Calculated properties

InGaZnO4 in a low-density amorphous state at 5.24 g/cm³, O atom (bonded to 1 In, 1 Ga and 1 Zn; 2.87 Å from the defect) at interstitial H (charge -1; as H on metal; nearest metals Ga at 1.6 Å, Ga at 1.8 Å, Ga at 2.6 Å, Zn at 2.7 Å and Zn at 3.4 Å) | LAK on r²SCAN geometries (remark: such values missed their lab check; a learned potential made the glass; usually not the lowest form at this charge) | quadrupole coupling C_Q of ¹⁷O 3.70 MHz